| compound | space group | case | theory | remark | result |
|---|---|---|---|---|---|
| ZnCd$_5$S$_2$SeTe$_3$ | Cm | - | GW (G0W0 from r²SCAN) | - | calculated band gap 1.29 eV |
| MgZr2As2 | P4/mbm | (101) surface, 12.8 Å film | HSE03 | - | density of states N(E) averaged over approximately E$_F$ ± 0.2 eV 0.379 states/eV per atom |
| Y-Ag-Al compound YAgAl | P3m1 | Mg substituting for Ag (MgAg), on 1 of 18 sublattice sites | r²SCAN+D3(BJ) | - | density of states N(E) averaged over approximately E$_F$ ± 0.4 eV 0.506 states/eV per atom |
| Ca-Mg compound Ca$_5$Mg | P4/mmm | (110) surface plane, film thickness 8.4 Å | GGA-PBEsol | - | surface energy 0.54 J/m^2 |
| Ti-Pt-Ga compound TiPt$_6$Ga | P4/mmm | - | r²SCAN | - | unit-cell edge length a 3.919 angstrom; c lattice constant 7.810 angstrom |
| CaCdFe2Ge4O12 | C2 | - | TM | - | magnetization M 0.00 Bohr magnetons per atom |
| Au$_2$GeBi$_2$(010) | P$\bar{1}$ | film thickness 12.0 Å | HLE17 | - | density of states N(E) averaged over approximately E$_F$ ± 0.2 eV 0.446 states/eV per atom |
| hexagonal tungstia | P6/mmm | Hf substituting for W (HfW), 16.7% Hf doping | SOGGA | doubtful: the moment doesn't fit the electron count, so bands are partly filled on this k-mesh | net spin magnetic moment per cell 0.835 μ_B; highest spin magnetic moment among all atomic sites 0.081 μ_B |
| NiAl$_2$O$_4$ (nickel(II) aluminate) | I4$_1$/amd | Na substituting for Ni (NaNi), on 1 of 4 sublattice sites | GGA-PBEsol | - | unit-cell edge length a 5.735 angstrom; c lattice constant 8.128 angstrom; ⟨d$_{NN}$⟩ (dopant site, 4-fold coordination) 2.060 angstrom; lattice volume change on a per-atom basis 1.765 % |
| Mn-Cu-Zn-Al compound MnCu$_4$ZnAl$_2$ | P4/mmm | neutral Mn-on-Al antisite (MnAl) (next to 8 Cu and 4 Zn), 32-atom simulation cell | EV93 | - | density of states N(E) averaged over approximately E$_F$ ± 0.4 eV 0.425 states/eV per atom; near-E$_F$ spin polarization -27.22 %; net spin magnetic moment per cell 16.76 μ_B; highest spin magnetic moment among all atomic sites 3.550 μ_B |
| titanium platinum silicide (TiPtSi$_2$) | Pmn2$_1$ | (100) surface plane, film thickness 4.0 Å | r²SCAN | - | density of states N(E) averaged over approximately E$_F$ ± 0.2 eV 0.507 states/eV per atom |
| Y$_8$SbAs$_3$Te$_4$ | R$\bar{3}$m | neutral Te vacancy (VTe) (site 1 of 2), 32-atom simulation cell | LDA (VWN) | - | density of states N(E) averaged over approximately E$_F$ ± 0.4 eV 0.423 states/eV per atom |